Computed values

Calculations on AgYSSe (space group P2_1) with r2SCAN+D3(BJ)-ATM yield a frequency of the lowest Γ-point optical mode (negative values denote imaginary frequencies) of 36.94 1/cm, a mean high-frequency relative permittivity of 7.476 and a polarization-averaged long-wavelength refractive index of 2.734.
Calculations on Hf2Lu2O7 pyrochlore with r2SCAN+D3(BJ) yield a frequency of the lowest Γ-point optical mode (negative values denote imaginary frequencies) of 21.47 1/cm, a mean high-frequency relative permittivity of 4.286, a polarization-averaged long-wavelength refractive index of 2.070 and a Δn (n_e − n_o) of 0.000.
Calculations on BaSr (space group Cmmm) with r²SCAN yield a frequency of the lowest Γ-point optical mode (negative values denote imaginary frequencies) of 34.95 1/cm, an e-ph coupling constant of 0.217 and an electronic mean free path at room temperature of 14.14 nm.
Calculations on La3Y3InGa2Ge3 (space group C2) with PBEsol yield a frequency of the lowest Γ-point optical mode (negative values denote imaginary frequencies) of 64.62 1/cm.
Calculations on Ir4P4Te3S (space group R3) with r²SCAN yield a frequency of the lowest Γ-point optical mode (negative values denote imaginary frequencies) of 106.6 1/cm.
Calculations on Cs4SeTe (space group R-3m) with r²SCAN yield a frequency of the lowest Γ-point optical mode (negative values denote imaginary frequencies) of 26.69 1/cm.
With PET-OMat-S (machine-learned potential), we obtain for Pb2SeS (space group C2/m) a frequency of the lowest Γ-point optical mode (negative values denote imaginary frequencies) of 19.53 1/cm.
Calculations on HgAgNaGeSSe3 (space group P1) (+2% biaxial strain in the (010) plane) with PBEsol yield a frequency of the lowest Γ-point optical mode (negative values denote imaginary frequencies) of 25.32 1/cm.